CrRhF₆ (P3̄1c, #163); GAM; largest local spin magnetic moment μ_spin: 2.923 μB
Ti2Ta2Cr2C3 (C2/m), on the lattice of Ti2Ta2Nb2C3; optB86b-vdW; density of states within about 0.2 eV of the Fermi energy: 0.586 states/eV per atom
Cu₃AgSn₅ (I4̄m2, #119); PET-OMAD-S (machine-learned potential) (remark: without LO-TO splitting); maximum zone-center phonon frequency (no LO-TO splitting): 183 1/cm
ordered Ga₀.₅Al₀.₅N (C2/m, #12); DFT-PBEsol; harmonic mean of the directional hole effective masses: 0.633 m_0
Hf₃CdC (Cmcm, #63); DFT-PBEsol; lowest optical-branch frequency at the BZ center (negative for an imaginary mode): 79.18 1/cm
Pt3Rh2CuAl6 (Cmmm); DFT-PBEsol; density of states within about 0.4 eV of the Fermi energy: 0.309 states/eV per atom
Cu₃AgIn₅ (I4̄m2, #119), +3% shear strain between [001] and [100]; DFT-r2SCAN; density of states within about 0.2 eV of the Fermi energy: 0.308 states/eV per atom; strain energy per atom: 1.502 meV atom⁻¹; shear stress σs: 0.784 GPa
Bi₂Sb₂Te₃ (R3̄m, #166); DFT (LDA); volume per atom: 32.0 Å3/atom
Sc₃Ga₂Al₃P₈ (Cmm2, #35), +1.6% biaxial strain in the (001) plane; DFT-r2SCAN; maximum first-shell bond length around aluminum: 2.400 Å; out-of-plane strain normal to (001): -1.822 %
Hf2ZrNi4Si4 (Immm), +2% uniaxial strain along [001]; DFT-r2SCAN; density of states within about 0.4 eV of the Fermi energy: 0.361 states/eV per atom; strain energy per atom: 5.626 meV atom⁻¹; tension-positive uniaxial stress: 6.077 GPa
ordered K₀.₅Na₀.₅TaO₃ (Amm2, #38); HSE06@PBE; calculated smallest valence-to-conduction band gap at the same k-point: 4.173 eV
AuAlSnSe4 (I-4); DFT-PBEsol; harmonic mean of the directional hole effective masses: 0.169 m_0; VRH shear modulus G: 16.00 GPa; modulus of elasticity (Hill average): 41.50 GPa; second-order elastic constant C11: 47.01 GPa; second-order elastic constant C12: 22.45 GPa
CrAsSiO (Pmmn, #59), spins up-down-up-down; DFT-HSE06; largest local spin magnetic moment μ_spin: 3.559 μB
Pd₆Cd (R3̄, #148); DFT-PBEsol (remark: doubtful: the cell is unstable against strain in DFT); second-order elastic constant C11: 280.0 GPa; second-order elastic constant C12: 154.0 GPa; second-order elastic constant C13: 103.2 GPa; second-order elastic constant C33: 308.7 GPa; second-order elastic constant C44: 17.65 GPa
Rh₂VAl (Fm3̄m, #225); vdW-DF-cx; net magnetic moment μ: 0.37 μ_B/atom
Ba4Mg3Zn (P4/mmm), +2.4% biaxial strain in the (001) plane; DFT-r2SCAN; volume per atom: 40.5 Å3/atom
Pt₂Co₄Pd (R3m, #160); EAM (force field); volume per atom: 12.9 Å3/atom
titanium monosulfide (P6̄m2, #187), +0.8% biaxial strain in the (11-20) plane; MVS; density of states within about 0.2 eV of the Fermi energy: 0.155 states/eV per atom; average band velocity magnitude at EF: 2.374 10⁵ m/s
paramontroseite vanadium dioxide (Pnma, #62); DFT-PBEsol; density of states within about 0.4 eV of the Fermi energy: 0.512 states/eV per atom; spin polarization near the Fermi level: 85.88 %; largest local spin magnetic moment μ_spin: 0.772 μB
BeCd3S2Te2 (R3m); SG4 (remark: without LO-TO splitting); maximum zone-center phonon frequency (no LO-TO splitting): 580 1/cm
Mg₅Cu₃ (Cmmm, #65); DFT-PBEsol; volume per atom: 16.6 Å3/atom
Ta2CoB2 (Immm), on the lattice of Mo2CoB2; DFT-PBEsol; density of states within about 0.2 eV of the Fermi energy: 0.518 states/eV per atom
L11 PtCu (R-3m), -1.6% biaxial strain in the (10-10) plane; DFT-r2SCAN; volume per atom: 13.4 Å3/atom
Co2Ga3 (P-4c2); SevenNet-0 (machine-learned potential); formation energy from the elements: -0.19 eV/atom
ordered NaTa₀.₂₅Nb₀.₇₅N₂ (P4̄, #81); DFT-PBEsol (remark: doubtful); harmonic mean of the directional hole effective masses: 1.493 m_0
Hf₂TiIrO₈ (C2/m, #12), -1.5% biaxial strain in the (001) plane; DFT-r2SCAN; volume per atom: 11.5 Å3/atom
PdAu₂F₅ (C2/m, #12); DFT-PBEsol; calculated bandgap: 0.00 eV
HfTaS₃Te (P3m1, #156); DFT-HSE06 (remark: doubtful); density of states within about 0.2 eV of the Fermi energy: 0.336 states/eV per atom
FePd₆Ru (P4/mmm, #123); PBEsol+SOC (remark: doubtful); net magnetic moment μ: 0.30 μ_B/atom
Mg₂Sc₂O₅ (P6₃/mmc, #194); DFT-r2SCAN; volume per atom: 12.2 Å3/atom
ordered Mg₀.₅Zn₀.₅Co₂S₄ (F4̄3m, #216); DFT-r2SCAN; volume per atom: 16.1 Å3/atom
Fe3Ni (Pm-3n); DFT-r2SCAN; volume per atom: 11.7 Å3/atom